Crystal & Space group & experiment & Theory & Heat of formation [eV per atom] \\
\hline
IrSbTe & P2$_1$3, no. 198 & - & HSE06+D3 & -0.67 \\
BiAlMg$_{14}$ & P-6m2, no. 187 & - & DFT-LDA & -0.02 \\
hexagonal CuS & - & formation enthalpy -53.1 kJ/mol (298 K) & DFT (r2SCAN) & -0.28 \\
IrNi$_2$Li & Cmmm, no. 65 & - & DFT (r2SCAN) & -0.11 \\
RuRa$_3$O$_6$ & C2/m, no. 12 & - & DFT (r2SCAN) & -2.15 \\
Ru$_3$CaO$_{12}$ & Cc, no. 9 & - & DFT (r2SCAN) & -1.03 \\
NbSe$_4$ & P4/mcc, no. 124 & - & DFT (r2SCAN) & -0.60 \\
ordered ScIn$_{0.5}$Al$_{0.5}$ & Fm-3m, no. 225 & - & DFT (r2SCAN) & -0.46 \\
Ni$_2$Ca$_3$H$_9$ & P-3m1, no. 164 & - & DFT (r2SCAN) & -0.53 \\
Ba$_8$As$_5$H & I-4, no. 82 & - & DFT (r2SCAN) & -1.26 \\
Li5Hf3Se8 & R-3m & - & r2SCAN+rVV10 & -1.50 \\
C$_4$H$_{12}$NBr & P4/nmm, no. 129 & - & r2SCAN+rVV10 & -0.24 \\
IrZr$_3$N & Cmcm, no. 63 & - & DFT (r2SCAN) & -1.27 \\
ZnMg$_2$O$_3$ & Imm2, no. 44 & - & r2SCAN+rVV10 & -2.46 \\
V$_2$CuBaNa$_2$O$_8$ & C2/c, no. 15 & - & DFT (r2SCAN) & -2.43 \\
Cr$_8$O$_{21}$ & P-1, no. 2 & formation enthalpy -4743.6 kJ/mol, or -1.6953 eV/atom (298 K) & r2SCAN+U & -1.69 \\
RbO$_2$ & Immm, no. 71 & RbO2 (tetragonal CaC2 type, I4/mmm): formation enthalpy -285 kJ/mol (298 K) & DFT (r2SCAN) & -0.94 \\
ScCl$_3$ & C2/m, no. 12 & ScCl3 (R-3): formation enthalpy -2.394 eV/atom (298 K) & r2SCAN+rVV10 & -2.51 \\
C$_6$H$_5$OF & P2$_1$, no. 4 & - & HSE06+D3 & -0.34 \\
dolomite CaMgC$_2$O$_6$ & - & formation enthalpy -2324.5 kJ/mol (dolomite, 298 K) & DFT (r2SCAN) & -2.33 \\
D022 Al$_3$Ti & - & formation enthalpy -142.26 kJ/mol (298 K) & DFT (r2SCAN) & -0.43 \\
NaMo6Se8 & R-3 & - & DFT (PBEsol) & -0.62 \\
PdSO$_3$ & P2$_1$/m, no. 11 & - & vdW-DF3-opt2 & -0.93 \\
SrCu3Sn4O12 & Im-3 & - & r2SCANh & -1.70 \\
Mo$_2$SrBaO$_6$ & Fm-3m, no. 225 & - & DFT (r2SCAN) & -2.63 \\
Hg8Se7S & F-43m & - & r2SCAN+rVV10 & -0.22 \\
BiHf$_2$ & C2/m, no. 12 & - & r2SCAN+D4 & -0.22 \\
Fe3Al2Sn4 & Cmcm & - & DFT (r2SCAN) & 0.21 \\
NbHf$_3$C$_4$ & R-3m, no. 166 & - & DFT (r2SCAN) & -0.99 \\
Fe3Co4Si & P4/mmm & - & DFT (r2SCAN) & -0.30 \\
HfMgO$_3$ & R-3, no. 148 & - & DFT (r2SCAN) & -3.44 \\
Al$_4$CdAs$_4$S & Cm, no. 8 & - & r2SCAN+rVV10 & -0.66 \\